Computed values

r2SCAN gives an In atom (neighbours O at 2.03, 2.04, 2.20 and 2.22 Å; nearest metal In at 3.27 Å; 2.3 Å from the defect) at an O vacancy (charge +2; the missing O was bonded to 3 In; nearest metals In at 2.2 Å, In at 2.3 Å, In at 2.6 Å, Ga at 3.3 Å and Zn at 3.7 Å) in low-density non-crystalline InGaZnO4 (mass density 4.75 g/cm³) (remark: such values missed their lab check, which had only other elements; a learned potential made the glass; includes a lasting rearrangement of the glass) a ¹¹⁵In nuclear quadrupole coupling constant (C_Q) of -434 MHz and a quadrupolar asymmetry of 0.56.